At the HSE06, on the structure from r2SCAN+rVV10 level, KSc5Se8 (C2/m) shows a high-frequency dielectric constant (HSE06) of 6.54.

According to HSE06, on the structure from r2SCAN, BaLaGaO4 (P212121) has a high-frequency dielectric constant (HSE06) of 3.84.

According to HSE06, on the structure from r2SCAN, Ba2AuScO4 (P4/mmm) has a high-frequency dielectric constant (HSE06) of 4.20.

At the HSE06, on the structure from r2SCAN level, neodymium scandate (NdScO3) (Pnma) shows a high-frequency dielectric constant (HSE06) of 4.24.

At the HSE06, on the structure from r2SCAN level, BaZn2O3 (Cmc21) shows a high-frequency dielectric constant (HSE06) of 3.67.

According to HSE06, on the structure from r2SCAN+U, cobalt(III) phosphate (CoPO4) (Cc) has a high-frequency dielectric constant (HSE06) of 3.14.

According to HSE06, on the structure from r2SCAN+rVV10, Sc2TiO5 (Cmc2_1) has a high-frequency dielectric constant (HSE06) of 4.04.

At the HSE06, on the structure from r2SCAN+rVV10 level, CdGe2O5 (P-1) shows a high-frequency dielectric constant (HSE06) of 3.70.

According to HSE06, on the structure from r2SCANh, LiNbO3-type ZnSnO3 (R3c) has a high-frequency dielectric constant (HSE06) of 4.03.

According to HSE06, on the structure from r2SCANh, calcium indate (CaIn2O4) (P2_1/c) has a high-frequency dielectric constant (HSE06) of 3.86.

At the HSE06, on the structure from r2SCANh level, chalcopyrite CuBSe2 (I-42d) shows a high-frequency dielectric constant (HSE06) of 7.78.

At the HSE06, on the structure from r2SCANh level, CsSbTeO6 (Imma) shows a high-frequency dielectric constant (HSE06) of 3.42.

According to HSE06, on the structure from r2SCAN, disilver trioxide (Ag2O3) (Fdd2) has a high-frequency dielectric constant (HSE06) of 8.76.

At the HSE06, on the structure from r2SCANh level, BaW3O10 (P2_1/c) shows a high-frequency dielectric constant (HSE06) of 3.81.

At the HSE06, on the structure from r2SCANh level, lithium cadmium borate (LiCdBO3) (P-1) shows a high-frequency dielectric constant (HSE06) of 2.98.

At the HSE06, on the structure from r2SCAN level, BaAu2O4 (I4_1/a) shows a high-frequency dielectric constant (HSE06) of 5.28.